Calculated properties

When hexagonal BaSr₂Au₆ in No. 191 is calculated with PET-OMat-S (machine-learned potential), the GH is 14.68 GPa, the E_Hill is 39.76 GPa, the elastic stiffness c11 is 87.92 GPa, the elastic stiffness c12 is 66.98 GPa, the elastic stiffness c13 is 26.09 GPa and the elastic stiffness c33 is 45.22 GPa.

We ran r2SCAN on neutral antisite Sc on the Pd sublattice in cubic ScPdNiGa in No. 216 (32-atom cell, from the pure elements) and found that its defect formation enthalpy ΔHf is 1.6 eV.

We ran LDA on the tetragonal CaNiAsN(100) surface in No. 129 (3.7 Å film) (remark: doubtful: the gap is so narrow that the bands may be crossed or inverted) and found that its theoretical Eg (direct) is 0.202 eV.

We ran r2SCAN on monoclinic Fe₂CuCo₂Pt₄ in No. 12 and found that its volume per atom is 13 A^3/atom.

When neutral antisite Pt on the S sublattice (site 3 of 6) in trigonal Nb₂Pt₃S₆Se₄ in No. 156 (45-atom cell, from the pure elements) is calculated with LDA (remark: doubtful: it includes the strain energy of another functional's geometry), the defect formation enthalpy ΔHf is 1.2 eV.

When PtTe in R-3m is calculated with r2SCAN, the density of states within about 0.4 eV of the Fermi energy is 0.420 states/eV per atom.

When the rhombohedral BaSrPtSi(112̄0) surface in No. 160 (10.7 Å film) is calculated with SOGGA, the theoretical band-gap energy is 0.0 eV.

We ran r2SCAN on monoclinic Pt₈AgPd₃Ge₄ in No. 8 and found that its volume per atom is 15 A^3/atom.